When orthorhombic Bi1 Cu1 S2 Se1 Sr1 (space group Cmcm) is calculated with DFT-r2SCAN, the crystal density is 5.789 g/cm³, the avg. NN distance rNN is 2.578 angstrom, the length of lattice vector a is 4.042 angstrom, the unit-cell parameter b is 13.27 angstrom, the length of lattice vector c is 10.77 angstrom and the mean bond length between the Bi site and its 6 nearest neighbours is 2.858 angstrom.
We ran BEEF-vdW on tetragonal Ga4 Mn1 Ni1 (space group P4/mmm) and found that its enthalpy of formation is -0.20 eV per atom.
When monoclinic Ag2 Ca1 O4 Sr1 (space group C2/m) is calculated with SevenNet-0+D3(BJ) (machine-learned potential), the bulk modulus B is 87 GPa.
We ran MACE-MPA-0 (machine-learned potential) on tetragonal Al4 Hf2 Y1 (space group I4/mmm) (+1.6% biaxial strain parallel to (001)) and found that its energy relative to the unstrained structure is 5.947 meV/atom and its half-trace of the in-plane stress tensor (compression negative) is 2.906 GPa.
When monoclinic Al2 In3 P1 Sb4 (space group C2) (+3% biaxial strain parallel to (001)) is calculated with evGW@r2SCAN, the calculated minimum vertical band gap is 0.831 eV.
When tetragonal Ag2 Li1 Sb1 Te4 (space group I-42m) is calculated with DFT-PBEsol, the calculated bandgap energy is 0.00 eV.
We ran DFT-PBEsol on orthorhombic Rh1 Sb1 Ta5 V1 (space group Pmm2) and found that its V/N is 16.9 A^3/atom.
When orthorhombic Al1 As1 In2 Sb2 (space group F222) (+1% uniaxial deformation along [001]) is calculated with DFT-r2SCAN, the V/N is 24.8 A^3/atom.
We ran HSE06+D3(BJ) on monoclinic C2 Cu1 N2 Se2 (space group C2/m) (at a pressure of 0.5 GPa) and found that its magnetization M is 0.14 μ_B/atom.
We ran r2SCAN+rVV10 on rhombohedral Cd2 Pb3 S5 (space group R3m) and found that its V/N is 26.5 A^3/atom.
When tetragonal H8 Si1 (space group I-4m2) (at a pressure of 1 GPa) is calculated with HSE06+D3 (remark: doubtful: two programs disagree under rev-vdW-DF2), the length of lattice vector a is 5.043 angstrom and the length of lattice vector c is 6.994 angstrom.
We ran DFT-r2SCAN on In3GaP3Sb (space group Cm) (-1.5% uniaxial strain along [010]) and found that its length of lattice vector a is 13.95 angstrom, its unit-cell parameter b is 4.137 angstrom, its length of lattice vector c is 7.358 angstrom, its crystal density is 4.985 g/cm³, its avg. NN distance rNN is 2.508 angstrom and its shortest bond length from P to its first coordination sphere is 2.387 angstrom.